Calculated properties

formula	case	functional	Zr-O Wiberg bond order (bond to the leaving group)	intrinsic atomic orbital (IAO) charge on the Zr center [e]	charge of the departing O atom in the intrinsic atomic orbital basis [e]
the transition state in the aqueous cleavage of the Zr-O bond of ZrF3-OSi(OH)3 (a cluster model of a silicate of Zr) by water	3 further explicit waters, in pure water, hydrolysis; at this point: Zr-O breaks	ωB97M-V/SMD//B3LYP-D4	0.11	1.88	-0.89